Calculated properties

trigonal BiGeSBr3 (P3m1)
functional: r2SCAN+D4
electron band mass: 0.48 m0

MnBr3 (R3)
functional: r2SCAN+rVV10
electron band mass: 1.51 m0

InAlS2 (C2/c)
functional: r²SCAN
electron band mass: 0.22 m0

orthorhombic BiI2Br (Pnma)
functional: r2SCAN+D3
electron band mass: 0.71 m0